According to r2SCAN, H impurity at the fcc-Cu Σ13(510)[001] STGB (most stable interstitial site, one solute atom per 0.98 nm²) (remark: this method missed its lab check) has a solute trapping energy relative to an interstitial site in bulk Cu, negative if trapped of -0.29 eV.
According to r2SCAN, interfacial O in the Cu(111)/N-TaN(0001) coincidence interface (N-terminated TaN, WC structure type) (substituting on the most open Cu site, one solute atom per 0.66 nm², matched at 4:3 surface cells, rotated by 30°, TaN strained by -0.6% and -0.6%) (remark: not checked against measurements; an idealized interface, with no sites tried inside the TaN; the solute relaxes over 1 Å off that site) has a solute trapping energy relative to an interstitial site in bulk Cu, negative if trapped of 0.41 eV.
According to PBEsol, carbon at the coincidence interface of copper (111) with silicon-terminated 3C-SiC(111) (one solute atom per 0.72 nm², matched at 13:9 surface cells, rotated by 13.9°, SiC strained by -1.4% and -1.4%) (remark: not checked against measurements; an idealized interface, with no sites tried inside the SiC) has an impurity segregation energy at the preferred site with respect to an interstitial position in bulk Cu (negative = exothermic) of -0.27 eV.
According to RPBE, C at the Cu(111)/Al-terminated wurtzite AlN(0001) coincidence interface (one solute atom per 0.72 nm², matched at 13:9 surface cells, rotated by 13.9°, AlN strained by -2.2% and -2.2%) (remark: not checked against measurements; an idealized interface, with no sites tried inside the AlN) has an impurity segregation energy at the preferred site with respect to an interstitial position in bulk Cu (negative = exothermic) of -0.62 eV.
At the rev-vdW-DF2 level, oxygen at the coherent interface between copper (111) and bilayer hexagonal BN (one solute atom per 0.66 nm², matched at 1:1 surface cells, rotated by 0°, BN strained by 0.7% and 0.7%) (remark: not checked against measurements; an idealized interface, with no sites tried inside the BN) shows an impurity segregation energy at the preferred site with respect to an interstitial position in bulk Cu (negative = exothermic) of -1.84 eV.
At the PBEsol level, N at the coincidence interface of Cu(111) with N-terminated TiN(111) (one solute atom per 0.66 nm², matched at 4:3 surface cells, rotated by 30°, TiN strained by -2.4% and -2.4%) (remark: not checked against measurements; an idealized interface, with no sites tried inside the TiN) shows an impurity segregation energy at the preferred site with respect to an interstitial position in bulk Cu (negative = exothermic) of -0.04 eV.